Calculated properties

crystal & space group & system & method & remark & result \\
\hline
orthorhombic CN6O & Pnma & at 4 GPa & MACE-MPA-0+D3(BJ) (machine-learned potential) & without LO-TO splitting & highest Γ-point phonon frequency 2215 1/cm \\
tetragonal Au5PSi & P4/mmm & - & MACE-MPA-0 (machine-learned potential) & - & formation energy 0.2 eV/atom \\
orthorhombic Ba2Cu3S5 & Cmmm & biaxially strained by +2% in the (001) plane & HSE06 hybrid DFT & - & calculated E_gap 0.0 eV \\
monoclinic Al2As2BiIn & Pm & keeping the InAl2As2Sb lattice & SevenNet-0+D3(BJ) (machine-learned potential) & without LO-TO splitting & highest Γ-point phonon frequency 328 1/cm \\
Zn2Sn2SbP3 & C2 & - & r2SCAN meta-GGA & - & effective mass of electrons 0.07 m_0 \\
tetragonal Ba2BiCs2Sb & P-4m2 & - & PET-MAD-S 1.6 (machine-learned potential) & - & elastic stiffness c44 5.43 GPa; νH 0.304; longitudinal wave velocity of the polycrystalline aggregate 2.412 km s⁻¹; aggregate shear-wave velocity VS 1.280 km s⁻¹; ΘD (elastic) 112.9 K \\
MnCr2SnO6 & R3 & - & HSE06 hybrid DFT & - & max. atomic spin moment ms 4.344 μ_B \\
half-Heusler PtSbSc & F-43m & biaxially strained by -2% in the (110) plane & r2SCAN meta-GGA & - & lowest optical phonon frequency at Γ (imaginary shown as negative) 154.2 1/cm; Tr(κL)/3 at 300 K 13.80 W/m·K; orientation-averaged phonon thermal conductivity at 300 K for isotopically pure material 13.90 W/m·K \\
InGaN2 & R3m & at 16 GPa & r2SCAN meta-GGA & - & lattice parameter a 3.260 angstrom; c-axis lattice parameter 16.20 angstrom; mass per unit volume 7.099 g/cc; average nearest-neighbor distance 1.945 angstrom; shortest In nearest-neighbour distance 2.060 angstrom; maximum first-shell bond length around indium 2.113 angstrom \\
rhombohedral Ba2LaO6Ru & R-3 & biaxially strained by +0.75% in the (0001) plane & r2SCAN+rVV10 & not the ground state & magnetization M 0.3 μ_B/atom \\
SrCd3Ga & I4mm & - & DFT (PBEsol) & - & V/N 24 Å3/atom \\
AlCl3 & R-3 & at 6 GPa & CHGNet 0.3.0+D3(BJ) (machine-learned potential) & - & lowest optical phonon frequency at Γ (imaginary shown as negative) 119.1 1/cm \\